With GW (G0W0 from PBE), we obtain for tetragonal SiS2 [I-42d] (+1.6% biaxial strain in the (001) plane) a calculated bandgap of 4.73 eV.

Calculations on monoclinic O6Sn5 [P21/c] (+1.2% strain applied along the [001] axis) with vdW-DF-cx yield a calculated bandgap of 1.67 eV.